First-principles data

rock-salt CrN, Ru incorporated on the Cr sublattice (Ru_Cr), 1 in every 16 substituted by DFT-PBEsol (remark: not the ground state) -> energy of substitution 2.48 eV
In1 Ni1 Y1 (P31m), Sc incorporated on the Y sublattice (Sc_Y), 1 in every 9 substituted by rev-vdW-DF2 (remark: doubtful: it includes the strain energy of another functional's geometry) -> energy of substitution 0.25 eV
SnSi4C2Ge3 (Cm), Al substituting for Si (next to 2 C), 1 in 12 by optB88-vdW (remark: doubtful: it includes the strain energy of another functional's geometry) -> energy of substitution -1.20 eV
cubic Mg₂Ge, Mo incorporated on the Mg sublattice (Mo_Mg), 1 in every 32 substituted by vdW-DF (remark: doubtful: it includes the strain energy of another functional's geometry) -> energy of substitution 2.90 eV
Ba3 O7 Sn2 (Cmmm), Cl incorporated on the O sublattice (Cl_O) (site 4 of 4), 1 in every 14 substituted by hybrid DFT (HSE06) -> energy of substitution 0.92 eV
InGa4BAs6 (P-4m2), Pb substituting for In, 1 in 4 by DFT (r2SCAN) -> energy of substitution 1.60 eV
Ga3 Hf1 Rh4 (P4/mmm), Zn incorporated on the Ga sublattice (Zn_Ga) (site 2 of 3), 1 in every 12 substituted by DFT (r2SCAN) -> energy of substitution 0.04 eV
La1 O4 Sc2 (I4₁/amd), Lu incorporated on the Sc sublattice (Lu_Sc), 1 in every 8 substituted by DFT (r2SCAN) -> energy of substitution 0.12 eV